Simulation summary

Task: estimate the r2SCAN+rVV10 result for alpha-Sr2CrO4 (I4/mmm, #139).
Answer: calculated density 5.43 g cm⁻³, E_compound − E_competing phases -19 meV/atom, atomization energy per atom 5.60 eV atom⁻¹ and electronic density of states at the Fermi level N(EF) 0.22 per eV per atom

Task: estimate the DFT-r2SCAN result for orthorhombic CrU2N3 (Immm, #71).
Answer: calculated density 12.16 g cm⁻³, E_compound − E_competing phases 27 meV/atom, atomization energy per atom 6.16 eV atom⁻¹ and electronic density of states at the Fermi level N(EF) 0.69 per eV per atom

Q: What does DFT-r2SCAN give for orthorhombic Cs2CuFeCl6 (Imm2, #44)?
A: The calculated density is 3.74 g cm⁻³ and the atomization energy per atom is 3.31 eV atom⁻¹.

Q: What does DFT-r2SCAN give for tetragonal Ti2MnFeCo4 (P4/mmm, #123) (NSP calculation)?
A: The calculated density is 8.16 g cm⁻³, the atomization energy per atom is 4.39 eV atom⁻¹ and the electronic density of states at the Fermi level N(EF) is 1.337 per eV per atom.

Q: What does r2SCAN+U give for Sr3MnAsF5 (P4/nmm)?
A: The calculated density is 4.58 g cm⁻³.

Q: What does r2SCAN+rVV10 give for cubic LaAuSe2 (Pa-3, #205)?
A: The calculated density is 7.86 g cm⁻³, the E_compound − E_competing phases is 96 meV/atom and the atomization energy per atom is 4.80 eV atom⁻¹.

Task: estimate the DFT-r2SCAN result for tetragonal Li3MoAl2 (P4/nmm, #129) (NSP calculation).
Answer: calculated density 2.67 g cm⁻³, atomization energy per atom 2.98 eV atom⁻¹ and electronic density of states at the Fermi level N(EF) 0.45 per eV per atom

Q: What does DFT-PBE give for tetragonal Pd4Ge (I4/m, #87)?
A: The calculated density is 10.83 g cm⁻³, the E_compound − E_competing phases is 35 meV/atom, the atomization energy per atom is 4.05 eV atom⁻¹ and the electronic density of states at the Fermi level N(EF) is 0.42 per eV per atom.

Q: What does DFT-PBE give for tetragonal CsCoMnO4 (I-4, #82)?
A: The calculated density is 3.86 g cm⁻³, the E_compound − E_competing phases is 42 meV/atom, the atomization energy per atom is 4.62 eV atom⁻¹ and the electronic density of states at the Fermi level N(EF) is 0.46 per eV per atom.

Task: estimate the DFT-PBE result for Mn3F8 (P-1).
Answer: calculated density 3.39 g cm⁻³, E_compound − E_competing phases 19 meV/atom and atomization energy per atom 4.31 eV atom⁻¹

Q: What does DFT-r2SCAN give for tetragonal Na2PbHfF8 (I-4, #82)?
A: The calculated density is 5.67 g cm⁻³, the E_compound − E_competing phases is 26 meV/atom and the atomization energy per atom is 4.89 eV atom⁻¹.

Q: What does r2SCAN+D4 give for tetragonal zirconium orthosilicate (I41/amd, #141)?
A: The calculated density is 4.66 g cm⁻³ and the E_compound − E_competing phases is -47 meV/atom.
In the lab, ZrSiO4 (I41/amd) shows a density of 4.69 g/cm³ (zircon, high type).

Q: What does DFT-PBE give for LuCuSn (F-43m)?
A: The calculated density is 9.07 g cm⁻³, the E_compound − E_competing phases is -88 meV/atom, the atomization energy per atom is 4.16 eV atom⁻¹ and the electronic density of states at the Fermi level N(EF) is 0.16 per eV per atom.

Task: estimate the r2SCAN+rVV10 result for orthorhombic strontium fluoride (Pnma, #62).
Answer: calculated density 4.82 g cm⁻³, E_compound − E_competing phases 15 meV/atom and atomization energy per atom 5.51 eV atom⁻¹
When SrF2 (Fm-3m) is measured, the density is 4.24 g/cm³ (293 K) and the cohesive energy is 5.3 eV per atom.

Q: What does DFT-PBE give for monoclinic Ba3In2P4 (C2/c, #15)?
A: The calculated density is 4.61 g cm⁻³, the E_compound − E_competing phases is -17 meV/atom and the atomization energy per atom is 3.53 eV atom⁻¹.

Q: What does r2SCAN+U give for orthorhombic Li2FeO3 (Fddd, #70)?
A: The calculated density is 3.80 g cm⁻³ and the E_compound − E_competing phases is 5 meV/atom.

Task: estimate the r2SCAN+rVV10 result for monoclinic Co3Se4O10Cl2 (C2/m, #12).
Answer: calculated density 4.40 g cm⁻³, E_compound − E_competing phases -7 meV/atom and atomization energy per atom 3.96 eV atom⁻¹

Task: estimate the DFT-r2SCAN result for Pt2Al3 (P-3m1).
Answer: calculated density 9.82 g cm⁻³, atomization energy per atom 5.51 eV atom⁻¹ and electronic density of states at the Fermi level N(EF) 0.17 per eV per atom
In experiments on Pt2Al3 (phase not stated), the density is 9.862 g/cm³ (phase stable below 1794 K, X-ray).

Task: estimate the DFT-r2SCAN result for AuSn2 (Pa-3).
Answer: calculated density 9.56 g cm⁻³, atomization energy per atom 3.37 eV atom⁻¹ and electronic density of states at the Fermi level N(EF) 0.602 per eV per atom
Measurements on AuSn2 (Pbca) find a density of 10.168 g/cm³ (296.9 K, specific gravity of alloy at this composition).

Q: What does r2SCAN+rVV10 give for hexagonal Rb2GeBr6 (P63mc, #186)?
A: The calculated density is 4.28 g cm⁻³, the E_compound − E_competing phases is 19 meV/atom and the atomization energy per atom is 2.86 eV atom⁻¹.

Task: estimate the vdW-DF3-opt2 result for monoclinic Er2AuCl7 (C2, #5).
Answer: calculated density 4.56 g cm⁻³ and E_compound − E_competing phases 83 meV/atom

Q: What does rev-vdW-DF2 give for tetragonal ditellurium bromide (I4/mmm, #139)?
A: The calculated density is 4.56 g cm⁻³, the E_compound − E_competing phases is 180 meV/atom and the electronic density of states at the Fermi level N(EF) is 0.64 per eV per atom.
In experiments on Te2Br (orthorhombic, Pnma), the density is 5.8 g/cm³.

Q: What does r2SCAN+rVV10 give for monoclinic PdSeS (Pc, #7)?
A: The calculated density is 5.85 g cm⁻³, the E_compound − E_competing phases is 16 meV/atom and the atomization energy per atom is 3.71 eV atom⁻¹.

Q: What does r2SCAN+U give for α-manganese(II) sulfate?
A: The calculated density is 3.59 g cm⁻³ and the E_compound − E_competing phases is 24 meV/atom.
As measured, it has a density of 3.47 g/cm³ (α, X-ray density, from lattice constants).

Task: estimate the r2SCAN+U result for monoclinic Mo2P2O7 (C2/m, #12).
Answer: calculated density 4.04 g cm⁻³ and E_compound − E_competing phases 155 meV/atom

Task: estimate the r2SCAN+rVV10 result for CsAgFe2Te4 (P2).
Answer: calculated density 5.09 g cm⁻³ and atomization energy per atom 3.29 eV atom⁻¹

Q: What does DFT-r2SCAN give for tetragonal TmMgSn (I4/mmm, #139)?
A: The calculated density is 7.01 g cm⁻³, the E_compound − E_competing phases is -71 meV/atom and the electronic density of states at the Fermi level N(EF) is 0.30 per eV per atom.

Task: estimate the DFT-PBE result for hexagonal MgAl2B6 (P6/mmm, #191) (NSP calculation).
Answer: calculated density 3.00 g cm⁻³, atomization energy per atom 5.21 eV atom⁻¹ and electronic density of states at the Fermi level N(EF) 0.10 per eV per atom

Q: What does r2SCAN+rVV10 give for rhombohedral Ca3HfTe2Br6 (R-3m, #166)?
A: The calculated density is 4.47 g cm⁻³, the E_compound − E_competing phases is 15 meV/atom and the atomization energy per atom is 4.22 eV atom⁻¹.

Q: What does DFT-r2SCAN give for tetragonal LiGeBO4 (I-4, #82)?
A: The calculated density is 3.71 g cm⁻³, the E_compound − E_competing phases is 88 meV/atom and the atomization energy per atom is 5.46 eV atom⁻¹.

Q: What does r2SCAN+U give for trigonal manganese difluoride (P-3m1, #164)?
A: The calculated density is 3.76 g cm⁻³ and the E_compound − E_competing phases is 105 meV/atom.
As measured, MnF2 (P42/mnm) has a density of 3.98 g/cm³ (given as specific gravity).

Q: What does DFT-r2SCAN give for rhombohedral manganese carbodiimide (R-3m, #166)?
A: The calculated density is 3.46 g cm⁻³, the E_compound − E_competing phases is -6 meV/atom and the atomization energy per atom is 5.41 eV atom⁻¹.